DFT results

Compound	Space group	Functional	Directional harmonic mean hole mass ⟨1/m_h*⟩⁻¹ [m_0]
Cd4ZnSeTe4	R3m, #160	r2SCAN	0.222